DFT results

Formula	Symmetry	Theory	Remark	Result
Na2CuMnBr6	P1	r²SCAN+U+rVV10 shifted to the HSE06 gap	-	refractive index at long wavelengths 1.92; electronic permittivity 3.68; refractive index at 589 nm 1.98; birefringence at long wavelengths 0.139; birefringence at 589 nm 0.261; onset of direct absorption at 1 per μm 1.80 eV
SrAu₁₁Ge	C2/m	r2SCAN meta-GGA	-	quadrupole coupling size (Ge) 47.9 MHz; highest NQR line (Ge) 7.97 MHz
FeTaO₄ (iron(III) tantalate)	Pbcn	r²SCAN+U	-	volume 11.1 Å³ per atom
Cs₃VOF₅	I4mm	r²SCAN+U	-	electrons per atom (filled shells, F 2p) 5.7; band centre from the valence band top (filled shells, F 2p) -4.02 eV
La₃ScIn₄	P4/mmm	r2SCAN meta-GGA	metallic, and in good metals electrons carry most of the heat	bulk over shear modulus 2.18; longitudinal sound speed 3.64 km/s; transverse sound speed 1.94 km/s; mean sound speed 2.17 km/s; Debye temperature 211 K; minimum lattice thermal conductivity 0.45 W/(m K)
Ra₂SeS	R3̄m	r²SCAN+rVV10	-	field gradient Vzz (Ra) 0.26 ×10²¹ V/m²; field gradient's asymmetry (Ra) 0.00; field gradient Vzz (Se) 0.72 ×10²¹ V/m²; field gradient's asymmetry (Se) 0.00; field gradient Vzz (S) -0.28 ×10²¹ V/m²; field gradient's asymmetry (S) 0.00
Rh₂ZrGa	I4/mmm	r2SCAN meta-GGA	-	states at the Fermi level 0.26 per eV per atom
BiCmI₆	C2	r²SCAN+rVV10	-	site moments (Cm) 6.83 μB